First-principles data

SmBr3 (Cmcm) (at 300 K) was studied in r2SCAN+rVV10, where its median speed (heat carriers along the worst direction) equals 1.0 km/s and its median lifetime (heat carriers along the worst direction) equals 28 ps. CuInW₂O₈ (No. 15) (T = 300 K) was studied in r²SCAN, where its median speed (heat carriers along the worst direction) equals 1.8 km/s and its median lifetime (heat carriers along the worst direction) equals 12 ps. Within r2SCAN+U, tavorite V(PO₄)F (T = 300 K) is found to have a median speed (heat carriers along the best direction) of 3.4 km/s and a median lifetime (heat carriers along the best direction) of 7.6 ps. Within r2SCAN+rVV10, Hg₂As₃Br (No. 15) (T = 600 K) is found to have a median speed (heat carriers along the best direction) of 1.1 km/s and a median lifetime (heat carriers along the best direction) of 3.2 ps. Within r2SCAN+rVV10, NbOI₂ (No. 5) (T = 600 K) is found to have a median speed (heat carriers along the worst direction) of 1.1 km/s and a median lifetime (heat carriers along the worst direction) of 29 ps. CuMg₂O₃ (No. 12) (T = 600 K) was studied in r²SCAN, where its median speed (heat carriers along the best direction) equals 3.9 km/s and its median lifetime (heat carriers along the best direction) equals 5.5 ps. Within r²SCAN, LiInW₂O₈ (No. 15) (T = 300 K) is found to have a median speed (heat carriers along the worst direction) of 1.7 km/s and a median lifetime (heat carriers along the worst direction) of 12 ps. zeta-V₂O₅ (No. 12) (T = 600 K) was studied in r²SCAN, where its median speed (heat carriers along the best direction) equals 2.8 km/s and its median lifetime (heat carriers along the best direction) equals 1.4 ps. Sr2CuZnO2Se2 (P3m1) (at 300 K) was studied in r²SCAN, where its median speed (heat carriers along the worst direction) equals 1.6 km/s and its median lifetime (heat carriers along the worst direction) equals 15 ps. Within r2SCAN+rVV10, BaAu₂SnS₄ (No. 20) (T = 300 K) is found to have a median speed (heat carriers along the best direction) of 1.1 km/s and a median lifetime (heat carriers along the best direction) of 14 ps. ScPSe2S2 (P-1) (at 600 K) was studied in r2SCAN+rVV10, where its median speed (heat carriers along the worst direction) equals 1.2 km/s and its median lifetime (heat carriers along the worst direction) equals 11 ps. Within r²SCAN, TmCuB₅O₁₀ (No. 72) (T = 600 K) is found to have a median speed (heat carriers along the worst direction) of 2.3 km/s and a median lifetime (heat carriers along the worst direction) of 2.8 ps. BaIn₂Te₂S₂ (No. 66) (T = 300 K) was studied in r2SCAN+rVV10, where its median speed (heat carriers along the worst direction) equals 1.2 km/s and its median lifetime (heat carriers along the worst direction) equals 16 ps. ReO₃F (No. 13) (T = 300 K) was studied in r2SCAN+rVV10, where its median speed (heat carriers along the best direction) equals 1.6 km/s and its median lifetime (heat carriers along the best direction) equals 6.3 ps. PtSn₃S₈ (No. 166) (T = 600 K) was studied in r2SCAN+rVV10, where its median speed (heat carriers along the worst direction) equals 1.4 km/s and its median lifetime (heat carriers along the worst direction) equals 36 ps. SrAg(SeO3)2 (C2/c) (at 600 K) was studied in r²SCAN, where its median speed (heat carriers along the worst direction) equals 1.1 km/s and its median lifetime (heat carriers along the worst direction) equals 4.4 ps. AuPS2 (Pm) (at 300 K) was studied in r2SCAN+rVV10, where its median speed (heat carriers along the best direction) equals 3.9 km/s and its median lifetime (heat carriers along the best direction) equals 4.4 ps. DyBi₂O₄I (No. 123) (T = 300 K) was studied in r²SCAN, where its median speed (heat carriers along the best direction) equals 1.7 km/s and its median lifetime (heat carriers along the best direction) equals 11 ps. Within r2SCAN+rVV10, K₂CoS₂ (No. 72) (T = 300 K) is found to have a median speed (heat carriers along the worst direction) of 1.5 km/s and a median lifetime (heat carriers along the worst direction) of 6.3 ps. MnRhSe₂ (No. 25) (T = 300 K) was studied in r2SCAN+rVV10, where its median speed (heat carriers along the worst direction) equals 1.0 km/s and its median lifetime (heat carriers along the worst direction) equals 25 ps. VS₃ (No. 11) (T = 600 K) was studied in r2SCAN+rVV10, where its median speed (heat carriers along the worst direction) equals 1.8 km/s and its median lifetime (heat carriers along the worst direction) equals 21 ps. Within r2SCAN+rVV10, CsNdZnTe₃ (No. 63) (T = 300 K) is found to have a median speed (heat carriers along the worst direction) of 0.80 km/s and a median lifetime (heat carriers along the worst direction) of 13 ps. Within r2SCAN+rVV10, Sr₄PbI₄ (No. 12) (T = 300 K) is found to have a median speed (heat carriers along the best direction) of 1.0 km/s and a median lifetime (heat carriers along the best direction) of 13 ps. Within r2SCAN+U+rVV10, alpha-VTeO₄ (No. 14) (T = 300 K) is found to have a median speed (heat carriers along the worst direction) of 1.4 km/s and a median lifetime (heat carriers along the worst direction) of 8.3 ps.